Calculated properties

We ran r2SCANh on ordered AlAs0.4Sb0.6 [I-4m2, #119] (+1% isotropic strain within the (001) plane) and found that its theoretical band gap is 1.57 eV.
When LuFe2Si2 [I4/mmm, #139] is calculated with BLYP, the theoretical band gap is 0.00 eV.
When Cs2LiAlCl6 [Fm-3m, #225] (cell parameters taken from Cs2LiScCl6) is calculated with evGW@r2SCAN, the theoretical band gap is 7.44 eV.
We ran optB86b-vdW on AgCu [P4/nmm, #129] and found that its theoretical band gap is 0.00 eV.
When Cd5PbSe4Te2 [P3m1, #156] is calculated with SCAN0, the theoretical band gap is 2.00 eV.
We ran HISS on Ca4MgTe2S3 [Imm2, #44] and found that its theoretical band gap is 2.94 eV.
We ran HSE06 on LuO [P63/mmc] (on the lattice of ScO) and found that its theoretical band gap is 0.00 eV.
We ran HSEsol on MgHgZnCdTe4 [Cm, #8] and found that its theoretical band gap is 1.27 eV.
When La3GeS2 [P-3m1] is calculated with HSE06, the theoretical band gap is 0.00 eV.
We ran HISS on cobalt monosilicide [Immm, #71] ([010]–[001] shear strain: +3.38%) and found that its theoretical band gap is 0.00 eV.
We ran HISS on ScRhGe [P-62m, #189] (cell parameters taken from ScCuGe) and found that its theoretical band gap is 0.00 eV.
We ran r2SCAN+SOC on Mo4AlPt3 [Amm2, #38] and found that its theoretical band gap is 0.00 eV.